Calculated properties

crystal  space group  case  method  remark  result
Na2UF8  I4/mmm  electrons  HSE06 + SOC  The electrons are so heavy that they may hop rather than move in bands, which the calculation assumes  highest power factor normalised by the relaxation time at 300 K 1.9 ×10¹⁰ W/(m K² s); highest power factor normalised by the relaxation time at 600 K 1.1 ×10¹⁰ W/(m K² s); highest power factor normalised by the relaxation time at 900 K 0.78 ×10¹⁰ W/(m K² s)
LiH4IO6·H2O  P-1  holes  r2SCAN + SOC  -  highest power factor normalised by the relaxation time at 300 K 8.4 ×10¹⁰ W/(m K² s); highest power factor normalised by the relaxation time at 600 K 12 ×10¹⁰ W/(m K² s); highest power factor normalised by the relaxation time at 900 K 13 ×10¹⁰ W/(m K² s)
mercury(II) iodide nitrate  Pnma  holes  r2SCAN + SOC  The holes are so heavy that they may hop rather than move in bands, which the calculation assumes  highest power factor normalised by the relaxation time at 300 K 9.5 ×10¹⁰ W/(m K² s); highest power factor normalised by the relaxation time at 600 K 9.6 ×10¹⁰ W/(m K² s); highest power factor normalised by the relaxation time at 900 K 8.3 ×10¹⁰ W/(m K² s)
montebrasite (LiAl(PO4)(OH))  -  holes  r2SCAN + SOC  -  highest power factor normalised by the relaxation time at 300 K 14 ×10¹⁰ W/(m K² s); highest power factor normalised by the relaxation time at 600 K 21 ×10¹⁰ W/(m K² s); highest power factor normalised by the relaxation time at 900 K 25 ×10¹⁰ W/(m K² s)
BaHfOS2  P4/mmm  electrons  r2SCAN + SOC  -  highest power factor normalised by the relaxation time at 300 K 4.2 ×10¹⁰ W/(m K² s); highest power factor normalised by the relaxation time at 600 K 12 ×10¹⁰ W/(m K² s); highest power factor normalised by the relaxation time at 900 K 22 ×10¹⁰ W/(m K² s)
cesium pertechnetate  Pnma  electron carriers  HSE06 + SOC  The electrons are so heavy that they may hop rather than move in bands, which the calculation assumes  highest power factor normalised by the relaxation time at 300 K 7.2 ×10¹⁰ W/(m K² s); highest power factor normalised by the relaxation time at 600 K 9.9 ×10¹⁰ W/(m K² s); highest power factor normalised by the relaxation time at 900 K 8.7 ×10¹⁰ W/(m K² s)
Na2Zn2Si2O7  Ama2  electron carriers  HSE06 + SOC  -  highest power factor normalised by the relaxation time at 300 K 2.8 ×10¹⁰ W/(m K² s); highest power factor normalised by the relaxation time at 600 K 7.9 ×10¹⁰ W/(m K² s); highest power factor normalised by the relaxation time at 900 K 14 ×10¹⁰ W/(m K² s)
ScCuGe  P-62m  holes  r2SCAN + SOC  The undoped crystal's own electrons and holes change the coefficient by 10 μV/K or more up to 10²¹ per cm³ at 300 K, up to 10²¹ at 600 K and up to 10²¹ at 900 K, and the second set's often at heavier doping and lower temperature too. Those values, of which some even have their sign reversed, hang on the overlap, and on giving electrons and holes the same relaxation time. r2SCAN can close a real gap. HSE06 gives these bands no gap  highest power factor normalised by the relaxation time at 600 K 0.33 ×10¹⁰ W/(m K² s); highest power factor normalised by the relaxation time at 900 K 2.9 ×10¹⁰ W/(m K² s)
MgZnTeSe  R3m  electrons  r2SCAN + SOC  -  highest power factor normalised by the relaxation time at 300 K 5.9 ×10¹⁰ W/(m K² s); highest power factor normalised by the relaxation time at 600 K 22 ×10¹⁰ W/(m K² s); highest power factor normalised by the relaxation time at 900 K 49 ×10¹⁰ W/(m K² s)
AgIn3P2Te2  P-4m2  electron carriers  HSE06 + SOC  -  highest power factor normalised by the relaxation time at 300 K 1.1 ×10¹⁰ W/(m K² s); highest power factor normalised by the relaxation time at 600 K 4.1 ×10¹⁰ W/(m K² s); highest power factor normalised by the relaxation time at 900 K 12 ×10¹⁰ W/(m K² s)
HoBi  Fm-3m  holes  r2SCAN + SOC  The undoped crystal's own electrons and holes change the coefficient by 10 μV/K or more up to 10²¹ per cm³ at 300 K, up to 10²¹ at 600 K and up to 10²¹ at 900 K, and the second set's often at heavier doping and lower temperature too. Those values, of which some even have their sign reversed, hang on the overlap, and on giving electrons and holes the same relaxation time. r2SCAN can close a real gap. In the DFT code and without spin-orbit coupling, HSE06 gives these bands no gap  highest power factor normalised by the relaxation time at 900 K 0.0078 ×10¹⁰ W/(m K² s)
barium tellurite  P21/m  holes  r2SCAN + SOC  -  highest power factor normalised by the relaxation time at 300 K 23 ×10¹⁰ W/(m K² s); highest power factor normalised by the relaxation time at 600 K 36 ×10¹⁰ W/(m K² s); highest power factor normalised by the relaxation time at 900 K 43 ×10¹⁰ W/(m K² s)
tetragonal Ru2Si3  P-4c2  electrons  r2SCAN + SOC  The undoped crystal's own electrons and holes change the coefficient by 10 μV/K or more up to 10¹⁸ per cm³ at 600 K and up to 10¹⁹ at 900 K, and the second set's often at heavier doping and lower temperature too. Those values, of which some even have their sign reversed, hang on the gap, and on giving electrons and holes the same relaxation time. HSE06 gives these bands a gap of 0.87 eV  highest power factor normalised by the relaxation time at 300 K 12 ×10¹⁰ W/(m K² s); highest power factor normalised by the relaxation time at 600 K 29 ×10¹⁰ W/(m K² s); highest power factor normalised by the relaxation time at 900 K 42 ×10¹⁰ W/(m K² s)
Sr2YAlS5  Cmc21  electron carriers  r2SCAN + SOC  -  highest power factor normalised by the relaxation time at 300 K 3.9 ×10¹⁰ W/(m K² s); highest power factor normalised by the relaxation time at 600 K 11 ×10¹⁰ W/(m K² s); highest power factor normalised by the relaxation time at 900 K 18 ×10¹⁰ W/(m K² s)
tetragonal calcium titanate  I4/mcm  electron carriers  r2SCAN + SOC  -  highest power factor normalised by the relaxation time at 300 K 30 ×10¹⁰ W/(m K² s); highest power factor normalised by the relaxation time at 600 K 66 ×10¹⁰ W/(m K² s); highest power factor normalised by the relaxation time at 900 K 100 ×10¹⁰ W/(m K² s)
Sr3Hf2TiO9  P-3m1  holes  r2SCAN + SOC  -  highest power factor normalised by the relaxation time at 300 K 32 ×10¹⁰ W/(m K² s); highest power factor normalised by the relaxation time at 600 K 60 ×10¹⁰ W/(m K² s); highest power factor normalised by the relaxation time at 900 K 77 ×10¹⁰ W/(m K² s)